r2SCAN predicts that hexagonal Rh3Co3CaAs4 [P-6m2] has a shear modulus of 75.2 GPa, a Young's modulus of 195 GPa, a Poisson ratio of 0.30, a density of 8.55 g/cm³, a hydrostatic bulk modulus of 159 GPa and a universal anisotropy index of 0.03.